Calculated properties

Y4Sb2S3 (P-3m1)
functional: rVV10
B_0: 39 GPa

TiAu2 (P4/nmm)
functional: PBEsol
B_0: 164 GPa